DFT results

Calculations on ordered Ta1.5Nb0.5WPt (Pmm2) with DFT-r2SCAN yield an E_form of -0.33 eV/atom.